When an O atom (bonded to O and Si of the surface) of adsorbed atomic O on dehydrated amorphous SiO$_{2}$ with strained, exposed Si sites and 1.4 free OH/nm² (areal coverage of 0.69 per square nanometer) is calculated with r²SCAN ΔSCF on r²SCAN+rVV10 geometries (remark: its lab check passed, but had no case like this; one small patch, and a learned potential made the glass; the surface is metastable, as it has a lower form; a bond of the surface opens; less sure, as electrons probably drifted into a level that the hole pulls down), the O 1s XPS binding energy referred to the vacuum level of the surface before adsorption and calibrated to a single measured peak is 539.41 eV, the XPS chemical shift of O 1s from the substrate component is 1.24 eV and the ΔBE_final(O 1s) vs. substrate peak is -0.32 eV. We ran r²SCAN+rVV10 on Ru on B's site in h-BN (P63/mmc) (remark: this charge state isn't settled) and found that its Q$_{Bader}$(Ru), q = -3 is 0.49 e. When C adsorbed on free-standing single-layer 2H-WS$_{2}$ is calculated with r²SCAN+rVV10 (remark: the same atoms are lower as another defect; not checked against measurements), the binding energy of the free neutral atom to the sheet (positive if bound) is 1.76 eV. When the reaction Co(tmeda)Cl2* + Si* → Co(tmeda)Cl* + SiCl* on Co/Si-terminated CoSi(100) precovered with 14.1 Si per nm² (1.56 nm² cell, tmeda: tetramethylethylenediamine) is calculated with optB88-vdW//rev-vdW-DF2 (remark: the same calculation in rev-vdW-DF2 missed its lab check on clean surfaces' barriers; the surface itself rearranges; the clean surface was searched harder than the layer; it binds differently on the clean surface; the clean surface's cell may differ in width), the change in apparent activation energy relative to the clean surface, both measured from the gas phase is 1.68 eV. When the reaction Si-O + NH3 → Si-NH2 + H-O of one molecule with one Si-O bond in non-crystalline Si$_{4}$O$_{5}$N$_{2}$ (at one 1.67 Å bond selected for low transition-state and product energies, attacked Si coordinated by 3 O and 1 N, leaving O by 2 Si, Si–O–Si angle 91°) is calculated with r²SCAN+rVV10 (remark: a learned potential made the glass; other bonds change too), the reaction-energy zero-point correction ΔZPE (free gas and pristine glass as reference) is 0.14 eV. When one H2O molecule in OSG network (SiCOH) of composition Si$_{27}$C$_{18}$O$_{45}$H$_{54}$ with 1.5 silicon atoms per CH3 group is calculated with r²SCAN+rVV10 (remark: not checked against measurements; the glass is a bond-switching model; in some cells a lower path may be missing, or the top is approximate, as no saddle converged), the median permeation barrier over 5 cells (highest point on the lowest-barrier path through the glass, relative to the free gas) is -0.15 eV, the ZPE-corrected permeation barrier (highest point on the lowest-barrier path through the glass, relative to the free gas, median of 5 cells) is -0.08 eV, the diffusion energy barrier ΔE$_{diff}$ (top of the easiest pathway through the glass, with the lowest-energy site as zero), median value for 5 cells is 0.33 eV and the median ZPE-corrected diffusion barrier over 5 cells, from the most stable site to the highest point of the easiest path through the amorphous network is 0.31 eV. When a Ga atom (neighbours O at 1.81, 1.83 and 1.84 Å; nearest metal Ga at 3.16 Å; 1.81 Å from the defect) with the most spin in its sphere at an O vacancy (charge +1; the missing O was bonded to 1 Ga and 3 Zn; nearest metals Ga at 1.8 Å, Zn at 2.1 Å, Zn at 2.2 Å, Zn at 2.2 Å and In at 2.9 Å) in amorphous In-Ga-Zn oxide (In:Ga:Zn = 1:1:2) is calculated with HSE06 on r²SCAN geometries (remark: not checked against measurements; a learned potential made the glass; it may ionize in a larger cell; this method's Ga and In couplings were 30 to 70% too small in two measured radicals; the isotropic part lacks core polarization; this form is never the stable one in HSE06), the a$_{iso}$ for ⁶⁹Ga is 968 MHz, the smallest-magnitude ⁶⁹Ga A-tensor principal value is 921 MHz, the principal ⁶⁹Ga HFCC (middle in magnitude) is 925 MHz and the ⁶⁹Ga hyperfine coupling A$_{zz}$ (largest-magnitude principal value) is 1059 MHz. We ran PBEsol on rescaled r²SCAN geometries on chlorine trapped by the nitrogen vacancy in TiN (#225) (Cl with 6 Ti and 12 N neighbors) (remark: not checked against measurements; the small cell strains the interstitial, raising its energy) and found that its binding energy of interstitial chlorine to the vacancy excluding ZPE (positive for attraction) is 6.71 eV and its vacancy trap binding energy for the chlorine interstitial (attraction positive, r2SCAN ZPVE included) is 6.71 eV. We ran transition-state theory on r²SCAN+rVV10 on a lone Ru adatom on stepped Cu(111) at the B step (triangular microfacet) (remark: this method missed its lab check on barriers; the adatom is metastable, as it's lower once it enters or rearranges the surface; the prefactor is assumed, and may be tenfold off; only a scale, as the barrier is under 3 kT) and found that its step-edge exchange rate per path for adatom descent at 25 °C is 4.3e+11 s⁻¹, its step-edge exchange rate per path for adatom descent at 100 °C is 5.4e+11 s⁻¹, its step-edge exchange rate per path for adatom descent at 250 °C is 7e+11 s⁻¹ and its step-edge exchange rate per path for adatom descent at 400 °C is 8.1e+11 s⁻¹. We ran ωB97X-D3(BJ) on gaseous Zr(OEt)2⁺ (doublet, cation of: diethoxozirconium) and found that its ZPE correction is 3.860 eV. We ran hybrid DFT (HSE06) on a Ti interstitial in m-HfO$_{2}$ (net magnetization 0 μB (q = 0), 1 μB (q = -1)) (remark: the spin is unsure; a lower electronic state was found; the carrier changes its orbital on the way; from an extrapolated curve; such barriers missed their lab check, and real ones can be far lower) and found that its classical barrier to electron trapping by the defect in charge state 0, from configuration-coordinate curves is 0.06 eV and its Marcus electron-capture barrier, q = 0 is 0.04 eV. When Si diffusion via vacancies in WC (#187) (substituting for C, as a complex with a vacant C site) is calculated with HSE06 on r²SCAN geometries (remark: not checked against measurements; a hybrid on so coarse a k-mesh is unreliable in a metal; activation energies built on it missed their lab check), the migration energy in the (001) plane is 4.07 eV. When SiHBr adsorbed on Mo(321) is calculated with rev-vdW-DF2 (remark: this method missed its lab check; some starts fell apart, so it may be short-lived), the formation energy relative to SiH$_{4}$(g), HBr(g) and H$_{2}$(g) is -3.25 eV. We ran HSE06 ΔSCF on r²SCAN geometries on a Zn atom (neighbours O at 1.95, 2.04 and 2.05 Å; H at 1.61 Å; nearest metal Zn at 2.75 Å; 1.61 Å from the defect) at an O vacancy holding two H (charge 0; as two H on metals; the missing O was bonded to 3 Zn; nearest metals Zn at 1.6 Å, Zn at 2.1 Å, Zn at 2.3 Å, Zn at 3.1 Å and In at 3.7 Å) in InGaZnO$_{4}$ (amorphous, quench rate = 270 K/ps) (remark: not checked against measurements; a learned potential made the glass) and found that its ΔBE(Zn 2p) relative to the Zn mean in the defect-free film is 0.09 eV. We ran harmonic transition-state theory on rev-vdW-DF2 on the reaction NH* + O* → OH* + N* on Si-terminated CoSi2(111) (remark: this method missed its lab check on barriers) and found that its log₁₀(k$_{1}$/s⁻¹), forward step, per site with θ = 1 for each adsorbed reactant, T = 200 °C is 8.0, its log₁₀(k$_{1}$/s⁻¹), forward step, per site with θ = 1 for each adsorbed reactant, T = 300 °C is 8.9 and its log₁₀(k$_{1}$/s⁻¹), forward step, per site with θ = 1 for each adsorbed reactant, T = 400 °C is 9.5. We ran r²SCAN+rVV10 on a stack of WSe2, MoSe2 and WSe2 (bottom to top) in AbA CaC AbA stacking (sites lettered from the bottom, anions in capitals, strained to a common lattice) (remark: not checked against measurements) and found that its charge transfer (CT) in electrons from lower layer 1 to upper layer 2 is -0.47 ×10¹² cm⁻² and its charge transfer (CT) in electrons from lower layer 2 to upper layer 3 is 0.47 ×10¹² cm⁻².